Calculated properties

- Ba₂CaCu₂O₆Zn in P4/mmm, (101) face, 7.3-Å-thick slab: WC average DOS within approximately ±0.2 eV of the Fermi level 0.463 states/eV per atom
- Fe₄Ni, (10-11) film, ~8 Å slab cut parallel to {733} of the cubic parent structure, with Ru occupying the outermost Fe sites: GGA-PBEsol workfunction 4.73 eV
- AlSn₅Zr₁₀ in Amm2, two solute atoms far from each other: r²SCAN unit-cell edge length a 11.58 angstrom, b lattice parameter 14.65 angstrom, c 8.485 angstrom, shortest Al–Al distance 5.789 angstrom
- Mo₄S₄Se₃Te in P1, point defect I_S (site 1 of 4), substitution level 1/8: rVV10 (remark: doubtful: it relaxed to a cell whose proportions differ from the given one's by over 8%) substitution energy E_sub 1.60 eV
- inverse perovskite Ba₃OSi, (001) face, 14.8-Å-thick slab: optB88-vdW (remark: doubtful: it includes the strain energy of another functional's geometry) specific surface energy 0.77 J/m2
- Be3HgZn2Te6 in P3m1, neutral Te vacancy (next to 3 Be and 1 Zn), 36-atom cell, from the pure elements: r²SCAN formation enthalpy 3.92 eV
- Ba₃Hf₂MnO₉ in P3̄m1, neutral point defect Vac_O (next to 1 Hf and 1 Mn), supercell of 30 atoms: r²SCAN (remark: doubtful) calculated max. energy gap near E_F 0.984 eV
- La3W2N6 in I4/mmm, (101) surface, 3.9 Å film: HSE06 (remark: doubtful: it includes the strain energy of another functional's geometry) specific surface energy 1.36 J/m2
- Au₂Bi₂Ge in P1̄, (001) face, 9.0-Å-thick slab: r²SCAN (remark: doubtful: it includes the strain energy of another functional's geometry) specific surface energy 0.42 J/m2
- ZrTeS4, Sb substituting for S (next to 2 Te and 1 Zr) in a sheet, 1 in 48: HSE12s (remark: doubtful: the cells may differ in a second way, such as a distortion that only some of them made, so their differences needn't come from the stated change) E_vac − E_VBM 6.51 eV
- BaGeO₄Sr in P2₁/m, neutral point defect Vac_O (site 3 of 3), 28-site supercell, all Δμ = 0 relative to the elemental phases: HSE06 formation enthalpy 4.15 eV
- Ge₂SSn₂Te₃ in Pm, neutral point defect Ge_Sn (2-fold site), supercell of 32 atoms: r²SCAN calculated max. energy gap near E_F 0.596 eV, calculated HOMO-LUMO gap 0.596 eV
- Cl₆HgMnRb₂ in Fm3̄m: r2SCAN+rVV10 (remark: not the ground state) largest atomic spin magnetic moment 4.484 μB
- CGa₂Ti₆ in P6̄2m, point defect Ta_Ti (14-fold site), substitution level 1/18: BEEF-vdW average DOS within approximately ±0.4 eV of the Fermi level 0.863 states/eV per atom
- V2W in Fd-3m, neutral V vacancy, 24-atom cell, W-rich: r²SCAN formation enthalpy 2.81 eV
- Nb3WMo2, (010) film, about 8 Å thick ({100} on the underlying tetragonal axes), with Cu for the outermost Mo: HSE06 calculated band gap 0.00 eV